Calculated properties

With r²SCAN+rVV10//rev-vdW-DF2, we obtain for N₂H₄* + Cl* -> NH₂NH* + HCl* on Rh (211) (remark: the same calculation in rev-vdW-DF2 missed its lab check; freeing the products takes more than this barrier; the slab's lower magnetic state isn't used; a reactant or product has no intact minimum) an E_TS − E_IS, with the reactants adsorbed separately as the initial state of 1.84 eV.
Calculations on the reaction AlI3* + CuCl* → AlClI3* + Cu* on Al-terminated θ-CuAl2(001) with RPBE//rev-vdW-DF2 (remark: further bonds break past the saddle; the top lies below the separated reactants or products) yield an E_TS − E_IS, with the reactants adsorbed separately as the initial state of 0.35 eV.
With RPBE//rev-vdW-DF2, we obtain for the reaction MoCp2Cl2* + BH2* → MoCp2Cl* + BH2Cl* on Mo(110) (remark: the barrier may be far too high, as the path may not begin at the reactant's lowest pose) an E_TS − E_IS, with the reactants adsorbed separately as the initial state of 1.57 eV.
With RPBE//rev-vdW-DF2, we obtain for the reaction Al(CH3CH(CH2)CH3)3Cl* + Ti(CH3)Cl2* → Al(CH3CH(CH2)CH3)2Cl* + Ti(CH3CH(CH2)CH3)(CH3)Cl2* on Al-terminated γ-TiAl(110) (remark: may include the slab's own magnetism) an E_TS − E_IS, with the reactants adsorbed separately as the initial state of 1.14 eV.
Calculations on the reaction CH3C(CH)CHC(CH3)CH2O* + O* → CH3C(C)CHC(CH3)CH2O* + OH* on Ru(0001) with RPBE//rev-vdW-DF2 yield an E_TS − E_IS, with the reactants adsorbed separately as the initial state of 1.42 eV.
With rev-vdW-DF2, we obtain for the reaction Ti(NH2)(Cp)* + H* → Ti(NH2)* + CpH* on N/Ti-terminated TiN(100) (remark: this method missed its lab check; a lower minimum lies just before the saddle; only an estimate, as no saddle converged) an E_TS − E_IS, with the reactants adsorbed separately as the initial state of 2.34 eV.
With RPBE//rev-vdW-DF2, we obtain for the reaction Ir(cod)(Cp)* + H* → Ir(cod)* + CpH* on Ir(111) (cod: 1,5-cyclooctadiene) (remark: the path may rise further; only an estimate, as no saddle converged) an E_TS − E_IS, with the reactants adsorbed separately as the initial state of 1.26 eV.
Calculations on CH₂CHCH₂O* + O* -> CH₂CHCHO* + OH* on Cu (111) with RPBE//rev-vdW-DF2 yield an E_TS − E_IS, with the reactants adsorbed separately as the initial state of 0.73 eV.